DFT results

crystal, symmetry, case, method, static dielectric constant ε_0
beryllium zinc selenide (BeZnSe2), Pna2_1, at 1.5 GPa, DFT-PBEsol, 8.9